First-principles data

HSE06 ΔSCF on r²SCAN+rVV10 geometries predicts that a surface Hf atom (bonded to 6 O, and to Cl of the adsorbate; 1.3 Å below the adsorbate-free surface's top heavy atom; one of 3 alike) beside reacted SiMe2Cl2 (split into C2H6ClSi (on Hf and O) and Cl (on Hf)) on clean monoclinic HfO₂(1̄11) slab (0.76 nm⁻² coverage) (remark: its lab check passed, but had no case like this; other products may be lower; less sure for a transition metal in a compound) has a core-level Hf 4f7/2 binding-energy shift (relative to the substrate's own line) of 0.15 eV.